First-principles data

1. reaction Rh(acac)(cod)* → Rh(acac)* + cod* on Rh(111) precovered with 3.8 NH per nm², 1.57 nm² cell, acac: acetylacetonate, cod: 1,5-cyclooctadiene: rev-vdW-DF2 (remark: DFT didn't follow the whole path) Rh-C bond length in the transition state (breaking bond) 3.34 angstrom, absolute value of the transition-state imaginary frequency, frozen slab 61 1/cm, q_ads(TS), net Bader charge -0.44 e, ZPE correction to the forward barrier -0.10 eV
2. Rh(CH₂CHCH₂)₂* decomposition to Rh(CH₂CHCH₂)* + CH₂CHCH₂* on an Si-terminated MnP-type RhSi(011) slab with axes labelled so that b < a < c: rev-vdW-DF2 Rh-C bond length in the transition state (breaking bond) 2.65 angstrom, absolute value of the transition-state imaginary frequency, frozen slab 287 1/cm, q_ads(TS), net Bader charge -1.69 e, ZPE correction to the forward barrier -0.09 eV